formula & system & theory & remark & result \\
\hline
amorphous Ga-Zn oxide (Ga:Zn = 1:1) & O atom (bonded to 1 Ga and 2 Zn; 1.64 Å from the defect) at interstitial H (charge -1; as a hydroxyl; nearest metals Zn at 2.3 Å, Zn at 2.5 Å, Zn at 2.6 Å, Zn at 2.6 Å and Ga at 2.8 Å) & HSE06 on r2SCAN geometries & such values missed their lab check; a learned potential made the glass; metals trap two of the electrons & ¹⁷O quadrupolar coupling constant C_Q 3.57 MHz \\
amorphous 2:3:1 indium-gallium-zinc oxide & O atom (bonded to 1 In and 2 Ga at 1.84 to 2.07 Å), quenched sample no. 7, free of defects & HSE06 on r2SCAN geometries & such values missed their lab check; a learned potential made the glass & ¹⁷O quadrupolar coupling constant C_Q 6.00 MHz \\
indium gallium oxide (amorphous, 1 In per 5 Ga) & O atom (bonded to 3 Ga; 3.10 Å from the defect) at interstitial H (charge -1; as a hydroxyl; nearest metals Ga at 2.5 Å, Ga at 2.5 Å, Ga at 2.6 Å, Ga at 2.6 Å and Ga at 2.9 Å) & HSE06 on r2SCAN geometries & such values missed their lab check; a learned potential made the glass; metals trap two of the electrons, and in HSE06 such forms are almost never as stable as charge +1; includes a lasting rearrangement of the glass & ¹⁷O quadrupolar coupling constant C_Q 5.37 MHz \\
Ga$_{2}$O$_{3}$ with an amorphous structure & O atom (bonded to 3 Ga; 3.22 Å from the defect) at interstitial H (charge -1; as a hydroxyl; nearest metals Ga at 2.4 Å, Ga at 2.5 Å, Ga at 2.6 Å, Ga at 2.6 Å and Ga at 2.9 Å) & LAK on r2SCAN geometries & such values missed their lab check; a learned potential made the glass; metals trap two of the electrons; includes a lasting rearrangement of the glass & ¹⁷O quadrupolar coupling constant C_Q 5.12 MHz \\
amorphous Ga-Zn oxide (Ga:Zn = 5:1) & O atom (bonded to 3 Ga; 3.47 Å from the defect) at interstitial H (charge -1; as a hydroxyl; nearest metals Ga at 2.3 Å, Ga at 2.5 Å, Ga at 2.6 Å, Zn at 2.7 Å and Ga at 2.9 Å) & HSE06 on r2SCAN geometries & such values missed their lab check; a learned potential made the glass; metals trap two of the electrons & ¹⁷O quadrupolar coupling constant C_Q 5.37 MHz \\
gallium zinc oxide (amorphous, 2 Ga per 1 Zn) & O atom (bonded to 2 Ga and 2 Zn; 2.73 Å from the defect) at an O vacancy holding one H (charge +1; as H on metal; the missing O was bonded to 2 Ga and 1 Zn; nearest metals Ga at 1.6 Å, Zn at 1.9 Å, Ga at 2.1 Å, Zn at 3.4 Å and Zn at 3.7 Å) & LAK on r2SCAN geometries & such values missed their lab check; a learned potential made the glass & ¹⁷O quadrupolar coupling constant C_Q 5.24 MHz \\
amorphous In-Ga-Zn oxide (In:Ga:Zn = 1:4:1) & O atom (bonded to 3 Ga at 1.84 to 1.95 Å), defect-free, quenched sample 3 & r²SCAN & such values missed their lab check; a learned potential made the glass & ¹⁷O quadrupolar coupling constant C_Q 4.54 MHz; electric field gradient asymmetry parameter 0.30 \\
indium gallium oxide (amorphous, 2 In per 1 Ga) & O atom (bonded to 3 In and 1 Ga; 2.58 Å from the defect) at interstitial H (charge -1; as a hydroxyl; nearest metals In at 2.5 Å, In at 2.6 Å, In at 2.7 Å, Ga at 2.8 Å and Ga at 3.1 Å) & HSE06 on r2SCAN geometries & such values missed their lab check; a learned potential made the glass; metals trap two of the electrons, and in HSE06 such forms are almost never as stable as charge +1; includes a lasting rearrangement of the glass & ¹⁷O quadrupolar coupling constant C_Q -1.75 MHz \\